* monoclinic PbLa₄GeI₄ (space group C2/m): r²SCAN+rVV10 (remark: doubtful: it includes the strain energy of another functional's geometry) mixing energy relative to La₂PbI₂ and La₂GeI₂ in the R3̄m structure 7.652 meV per atom